Calculated properties

1. CH2CN* + O* → CHCN* + OH* on Ni(111): rev-vdW-DF2 C-H distance in the transition state (breaking bond) 1.45 Å, H-O distance in the transition state (forming bond) 1.25 Å, magnitude of the transition state's imaginary frequency (rigid slab) 1535 cm-1, net Bader charge on the adsorbate in the transition state -1.46 e, zero-point correction to the forward barrier -0.16 eV
2. isolated system of one neutral fluorine atom and one neutral manganese atom, lowest electronic state found, spin-unrestricted: scalar-relativistic r2SCAN net number of unpaired spins (1 Å apart) 4, net number of unpaired spins (1.1 Å apart) 4, net number of unpaired spins (1.2 Å apart) 4, net number of unpaired spins (1.3 Å apart) 4, net number of unpaired spins (1.4 Å apart) 4, net number of unpaired spins (1.5 Å apart) 6
3. 4H-silicon carbide, Al interstitial defect, 4H polytype, charge +3, no free-carrier scattering, averaged over directions: HSE06 (partly with r2SCAN force constants) + T-matrix and Boltzmann transport (remark: the same calculation in r2SCAN missed its lab check on dopants that give free carriers; the defect's scattering is probably a little low) lattice thermal conductivity at 300 K (1e17 defects/cm³) 471 W/(m K), lattice thermal conductivity at 300 K (1e18 defects/cm³) 465 W/(m K), lattice thermal conductivity at 300 K (1e19 defects/cm³) 419 W/(m K), lattice thermal conductivity at 300 K (1e20 defects/cm³) 281 W/(m K), lattice thermal conductivity at 300 K (1e21 defects/cm³) 133 W/(m K)
4. Zn/Si co-substituted wurtzite GaN with cation-site fractions of 16.7% Zn and 16.7% Si, (0001) film at -2% biaxial strain, one quasi-random Ga32Zn8Si8N48 cell, single domain: r2SCAN (remark: not checked against measurements) piezoelectric constant e33 0.44 C/m², piezoelectric constant e31 -0.60 C/m², piezoelectric constant e15 -0.38 C/m², piezoelectric constant e31,f of a clamped film -0.71 C/m²
5. Si(110) covered by a monolayer of hydrogen (one atom bound to each uppermost Si), reaction Si-H* + Si2H6 → Si-SiH3* + SiH4, 1.25 nm² cell: rev-vdW-DF2//r2SCAN+rVV10 (remark: r2SCAN+rVV10 missed its lab check on barriers) activation barrier (from the adsorbed state) 2.32 eV, transition-state energy (relative to the separated reactants) 2.07 eV
6. the reaction TiCpCl3* + SiCl3* → TiCpCl2* + SiCl4* on Si-terminated C54-TiSi2(111): optB88-vdW//rev-vdW-DF2 (remark: the same calculation in rev-vdW-DF2 missed its lab check; DFT didn't follow the whole path; further bonds break past the saddle) activation barrier from the separately adsorbed reactants 0.59 eV
7. Si-O hydrolysis of Si(OH)3-OHf(OH)3 (Hf silicate cluster) aided by H3PO4(aq), 3 further explicit waters, etchant at 1 mol/L, associative path: ωB97M-V/SMD//B3LYP-D4 (remark: this method missed its lab check; the change with temperature is unreliable; the metal has fewer neighbors than in many solids, so may react far more easily than its film; the metal may hold too few waters; forms with a further bridge, which can be much lower, were left out) Gibbs energy barrier at 80 °C (largest rise from the reactants or any minimum reached first) 88.8 kJ/mol, log10 of the Eyring rate per bond in s⁻¹ (80 °C, 1 mol/L of etchant) -0.3, Gibbs energy barrier at 160 °C (largest rise from the reactants or any minimum reached first) 92.3 kJ/mol, log10 of the Eyring rate per bond in s⁻¹ (160 °C, 1 mol/L of etchant) 1.8
8. In-Ga-Zn oxide (amorphous, 2:1:2 metal atomic ratio), In atom (neighbours O at 2.08, 2.09, 2.11, 2.28 and 2.34 Å; nearest metal Zn at 3.04 Å; 4.16 Å from the defect) at an O vacancy (charge +1; the missing O was bonded to 1 In and 3 Zn; nearest metals Zn at 1.5 Å, Zn at 2.1 Å, In at 2.5 Å, Zn at 3.5 Å and Ga at 3.6 Å): r2SCAN (remark: a learned potential made the glass; it may ionize in a larger cell; this form is never the stable one in HSE06) net s spin on the atom (in its PAW sphere) 0.003 electrons, net p spin on the atom (in its PAW sphere) 0.000 electrons, net d spin on the atom (in its PAW sphere) 0.000 electrons